Computed values

- KNOF2 (space group Pnma): r²SCAN CBM effective mass 7.60 m_0
- monoclinic NaPb2BiBr8 (space group No. 10): r²SCAN+rVV10 CBM effective mass 1.10 m_0
- monoclinic CeZnB5O10 (space group No. 14): r²SCAN+U CBM effective mass 40.00 m_0
- Ba4LaCrTi4O15 (space group Cmmm): r²SCAN+U CBM effective mass 1.70 m_0
- scheelite-type potassium pertechnetate (space group No. 88): r²SCAN CBM effective mass 3.50 m_0
- rhombohedral La2ZnSnO6 (space group No. 148): r²SCAN CBM effective mass 0.56 m_0
- orthorhombic Sr5Sn2P6 (space group No. 55): r²SCAN+rVV10 CBM effective mass 0.25 m_0
- YPTeS3 (space group P-1): r²SCAN+rVV10 CBM effective mass 0.81 m_0
- triclinic C10H9CuN2O8 (space group No. 2): r²SCAN+rVV10 CBM effective mass 13.00 m_0
- orthorhombic barium metaniobate (BaNb2O6) (space group No. 51): r²SCAN CBM effective mass 0.69 m_0
- monoclinic Li3OsH7 (space group No. 8): r²SCAN CBM effective mass 1.60 m_0
- rhombohedral La2CoPdO6 (space group No. 148): r²SCAN+U CBM effective mass 2.90 m_0